With optB86b-vdW on r2SCAN geometries, we obtain for Si diffusion via vacancies in RhAl (Pm-3m, no. 221) (Al-site substitutional–vacancy pair, vacancy also on the Al site) (remark: the same calculation in r2SCAN missed its lab check) an activation energy of diffusion at a fixed vacancy concentration of 1.79 eV. With optB86b-vdW on r2SCAN geometries, we obtain for Rh migration by the vacancy mechanism in WSi2 (I4/mmm) (on Si's site, paired with a vacancy of Si) (remark: the same calculation in r2SCAN missed its lab check; may not be converged with the cell's size; an upper bound) an activation energy of diffusion at a fixed vacancy concentration of 0.48 eV. With PBEsol on r2SCAN geometries, we obtain for Bi diffusion via vacancies in VN (P-6m2, no. 187) (V-site substitutional–vacancy pair, vacancy also on the V site) (remark: the same calculation in r2SCAN missed its lab check; a structure wasn't relaxed in its final electronic state) an activation energy of diffusion at a fixed vacancy concentration of 2.07 eV. Calculations on Zr diffusion via vacancies in TiSi (Pnma, no. 62) (on the Ti site, paired with a V_Ti, axes b < c < a) with PBEsol on r2SCAN geometries (remark: the same calculation in r2SCAN missed its lab check) yield an activation energy of diffusion at a fixed vacancy concentration of 3.48 eV. Calculations on Ti diffusion via vacancies in Ni2Al3 (P-3m1, no. 164) (Al-site substitutional–vacancy pair, vacancy also on the Al site) with DFT-r2SCAN (remark: this method missed its lab check; an upper bound) yield an activation energy of diffusion at a fixed vacancy concentration of 0.70 eV. Calculations on Al migration by the vacancy mechanism in IrSi (Pnma) (on Si's site, paired with a vacancy of Si, axes b < a < c) with DFT-r2SCAN (remark: this method missed its lab check) yield an activation energy of diffusion at a fixed vacancy concentration of 1.04 eV. Calculations on Co diffusion via vacancies in HfB2 (P6/mmm, no. 191) (Hf-site substitutional–vacancy pair, vacancy also on the Hf site) with PBEsol on r2SCAN geometries (remark: the same calculation in r2SCAN missed its lab check; may not be converged with the cell's size; an upper bound) yield an activation energy of diffusion at a fixed vacancy concentration of 4.77 eV. Calculations on Hf migration by the vacancy mechanism in PtAl2 (Fm-3m) (on Al's site, paired with a vacancy of Al) with PBEsol on r2SCAN geometries (remark: the same calculation in r2SCAN missed its lab check) yield an activation energy of diffusion at a fixed vacancy concentration of 0.80 eV. With RPBE on r2SCAN geometries, we obtain for Ti migration by the vacancy mechanism in Ta2AlC (P63/mmc) (starting from Ti on Al's site and a vacancy of Al, whose lowest pair has Ti moved to Ta's site) (remark: the same calculation in r2SCAN missed its lab check) an activation energy of diffusion at a fixed vacancy concentration of 1.15 eV. With RPBE on r2SCAN geometries, we obtain for Si diffusion via vacancies in ScAl (Pm-3m, no. 221) (Si substituting for Sc together with an Sc vacancy as the initial state, whose lowest-energy solute-vacancy complex places Si on an Al site) (remark: the same calculation in r2SCAN missed its lab check; the whole cell distorts, so it may depend on the cell's size; may not be converged with the cell's size) an activation energy of diffusion at a fixed vacancy concentration of 0.81 eV. Calculations on Nb diffusion via vacancies in Ti2AlN (P63/mmc, no. 194) (Al-site substitutional–vacancy pair, vacancy also on the Al site) with RPBE on r2SCAN geometries (remark: the same calculation in r2SCAN missed its lab check) yield an activation energy of diffusion at a fixed vacancy concentration of 0.83 eV. With optB86b-vdW on r2SCAN geometries, we obtain for Ag diffusion via vacancies in HfC (Fm-3m, no. 225) (C-site substitutional–vacancy pair, vacancy also on the C site) (remark: the same calculation in r2SCAN missed its lab check) an activation energy of diffusion at a fixed vacancy concentration of 3.63 eV.